First-principles data

[r²SCAN] B2NP (#26), +3.6% equibiaxial strain in (001), other strain components zero: theoretical direct band gap = 1.133 eV
[r²SCAN] LiCO3 (#167): volume = 9.5 Å³ per atom
[HSE06] Y3ScC2 (#166): volume = 21.7 Å³ per atom
[HSE06] Nb4N5 (#87): theoretical band-gap energy = 0.00 eV
[HSE06] Fr2CuAgTiS4 (#21): theoretical band-gap energy = 2.54 eV
[HSE06] ZnIn2SnN4 (I-4), +2.25% shear strain between [100] and [001]: theoretical direct band gap = 0.811 eV, strain energy per atom = 2.229 meV/atom, shear stress σs = 2.200 GPa
[PBEsol+DMFT] Cr2MoCo (#225): highest long-lived on-site d-electron moment in the paramagnetic (PM) phase = 0.805 Bohr magnetons, highest instantaneous on-site magnetic moment of the d electrons = 2.159 Bohr magnetons, m*/m_band = 2.096
[r²SCAN] Sr2Hf3S8 (#12) (remark: without LO-TO splitting): maximum zone-center phonon frequency (no LO-TO splitting) = 359 cm⁻¹